Formula; Space group; Case; Functional; Remark; Result
C49-TiSi2; -; -; DFT-LDA; -; DOS within ~0.2 eV of EF 0.269 states/eV per atom
rock-salt ZrN(001) slab; -; 11.4 Å thick film; GGA-PBEsol; -; DOS within ~0.2 eV of EF 0.331 states/eV per atom
RuRhCo2 intermetallic; P4/mmm; -; GGA-PBE; -; "DOS within ~0.2 eV of EF 1.308 states/eV per atom; Fermi-surface average of vF 3.309 10⁵ m/s; spin polarization near EF -21.29 %; largest local spin magnetic moment μ_spin 1.135 μB; Voigt–Reuss–Hill shear modulus 133.2 GPa; Hill-averaged Young's modulus 336.3 GPa"
Cd2NF; R-3m; -; RPBE; -; DOS within ~0.2 eV of EF 0.142 states/eV per atom
1T-TiSe2; -; ultrathin sheet, 2-layer slab; r²SCAN; -; DOS within ~0.2 eV of EF 0.226 states/eV per atom
calcium palladium arsenide (CaPd2As2); I4/mmm; -; GGA-PBE; -; DOS within ~0.2 eV of EF 0.391 states/eV per atom
PdNiSn2; Pmn21; -; GGA-PBE; -; DOS within ~0.2 eV of EF 0.264 states/eV per atom
NiCuIn intermetallic; P3m1; (11-20) surface, 4.2 Å thick film; GGA-PBE; -; DOS within ~0.2 eV of EF 0.595 states/eV per atom
MoAlB MAB phase; Cmcm; (001) surface, 6.2 Å film; WC; -; DOS within ~0.2 eV of EF 0.681 states/eV per atom
iron nickel selenide (Fe2NiSe3); P21/m; ultrathin sheet, 1-layer; rev-vdW-DF2; -; "DOS within ~0.2 eV of EF 0.637 states/eV per atom; largest local spin magnetic moment μ_spin 0.106 μB"
ScAu2In intermetallic; -; (110) thin film, t ≈ 7 Å, outermost Au atoms replaced with Ag; AM05; doubtful; DOS within ~0.2 eV of EF 0.652 states/eV per atom
Pd2In3 intermetallic; P-3m1; (10-10) surface, 12.0 Å thick film; optB86b-vdW; -; DOS within ~0.2 eV of EF 0.392 states/eV per atom
iron selenide (FeSe); P63mc; (10-10) surface, 13.5 Å thick film; GGA-PBE; not the ground state; "DOS within ~0.2 eV of EF 1.123 states/eV per atom; spin polarization near EF -40.25 %; largest local spin magnetic moment μ_spin 2.960 μB"
potassium sodium germanide (KNaGe7); P3m1; (11-20) surface, 12.6 Å thick film; GGA-PBE; -; DOS within ~0.2 eV of EF 0.259 states/eV per atom
palladium nickel silicide (PdNiSi2); P21; (100) surface, 4.5 Å thick film; GGA-PBEsol; -; DOS within ~0.2 eV of EF 0.408 states/eV per atom
tungsten aluminum arsenide (WAlAs); I4mm; -; GGA-PBE; -; "DOS within ~0.2 eV of EF 0.160 states/eV per atom; Fermi-surface average of vF 4.179 10⁵ m/s"
1T-NbS2; P-3m1; -; LDA (VWN); -; "DOS within ~0.2 eV of EF 0.542 states/eV per atom; Fermi-surface average of vF 4.868 10⁵ m/s"
AgAl intermetallic; R-3m; (11-20) surface, 5.8 Å thick film; GGA-PBE; -; DOS within ~0.2 eV of EF 0.315 states/eV per atom
thorium copper silicide (ThCu2Si2); I4/mmm; (100) surface, 6.1 Å thick film; r2SCAN+D3(BJ)-ATM; doubtful; DOS within ~0.2 eV of EF 0.592 states/eV per atom
cadmium cobalt telluride (CdCoTe2); R3m; -; GGA-PBEsol; not the ground state; "DOS within ~0.2 eV of EF 0.796 states/eV per atom; largest local spin magnetic moment μ_spin 1.563 μB"
YMoSe3; P3m1; sheet, 1 layer; DFT-LDA; -; "DOS within ~0.2 eV of EF 0.937 states/eV per atom; largest local spin magnetic moment μ_spin 0.000 μB"
LiRuGa2 intermetallic; Fm-3m; (110) surface, 4.3 Å thick film; optB88-vdW; -; DOS within ~0.2 eV of EF 0.570 states/eV per atom
titanium nitride (Ti3N2); R-3c; (0001) surface, 9.5 Å thick film; r2SCAN+rVV10; -; DOS within ~0.2 eV of EF 0.733 states/eV per atom
1H-CaAlSi(11-20) slab; -; 10.5 Å thick film; PBE+D3; -; DOS within ~0.2 eV of EF 0.444 states/eV per atom